{"formula": "AlN", "case": "Hf_Al-S_N associate, charge +1, spin 1/2, about Cs symmetry, nucleus: Al with 3 N at 1.85 to 1.86 Å and 1 S at 2.21 Å, 3.83 Å from the atom with the most spin", "xc": "r2SCAN on HSE06 geometries", "remark": "the isotropic part lacks core polarization", "²⁷Al isotropic hyperfine coupling constant [MHz]": 48.1, "b(²⁷Al) = (A_∥ − A_iso)/2 [MHz]": 3.99}